Ti3NiPd3 in C2/m | r2SCAN | J_s: 0.056 T | degree of spin polarisation at the Fermi energy: -4 %